At the hybrid DFT (HSE06) level, a neutral Li vacancy in Li2HgHF6 (C2/m) (30-atom cell, from the pure elements) (remark: doubtful: it includes the strain energy of another functional's geometry) shows a defect formation energy of 6.47 eV.
According to DFT (r2SCAN), the (112̄0) BiCsLiTl surface (R3m, rhombohedral) (thickness t = 9.8 Å) has a surface energy of 0.30 J/m2.
According to DFT (LDA), a neutral hydrogen interstitial defect (Hᵢ) in Hf₄N₄Nb (I4/m, tetragonal) (36-atom supercell) has a DOS within ~0.4 eV of E_F of 0.307 states/eV per atom.
At the rev-vdW-DF2 level, an antimony-on-silicon substitution (Sb(Si)) (site 1 of 2) in C₄MoNbSi₂ (P3m1, trigonal) (1/8 substitution) shows a DOS within ~0.4 eV of E_F of 0.478 states/eV per atom.
At the DFT (r2SCAN) level, NbSi₄Ti₄V (P4/m, tetragonal) shows a DOS within ~0.4 eV of E_F of 0.529 states/eV per atom and a formation energy referenced to the P4/mbm phases of Ti₂NbSi₂ and Ti₂VSi₂ of 7.397 meV/atom.
According to OFR2, V substituting for Nb in SnNb2O6 (C2/c) (1 in 8) (remark: doubtful: it includes the strain energy of another functional's geometry) has a substitution energy E_sub of 1.57 eV.
At the DFT (PBEsol) level, Ca substituting for Y in Ba2YTaO6 (I4/m) (1 in 4) (remark: doubtful: the moment doesn't fit the electron count, so bands are partly filled on this k-mesh) shows a total magnetization of the cell of 0.800 μ_B and a maximum site-projected spin moment of 0.044 μ_B.
At the DFT (LDA) level, a neutral silicon vacancy defect (Vac(Si)) (site 4 of 4) in C₃Ge₃Si₄Sn₂ (P1, triclinic) (24-site supercell, all Δμ = 0 relative to the elemental phases) (remark: doubtful: it includes the strain energy of another functional's geometry) shows a defect formation energy of 0.32 eV.
At the LAK level, neutral interstitial nitrogen (Nᵢ) in ordered In₀.₄Ga₀.₄Al₀.₂N (Cm, monoclinic) (30-site supercell, all Δμ = 0 relative to the elemental phases) (remark: doubtful: it includes the strain energy of another functional's geometry) shows a defect formation energy of 4.14 eV.
At the DFT (r2SCAN) level, CoCu₂MoNb₃Ni (Pmm2, orthorhombic) shows a net spin moment of 0.08 μB per atom.
At the rev-vdW-DF2 level, the (110) surface of Ta4Ru (I4/m) (15.3 Å film) shows a workfunction of 4.28 eV.
According to DFT (r2SCAN), a neutral calcium-on-cesium antisite (Ca(Cs)) in CaCs₂F₆Mn (Fm3̄m, cubic) (30-site supercell, all Δμ = 0 relative to the elemental phases) has a defect formation energy of 1.34 eV.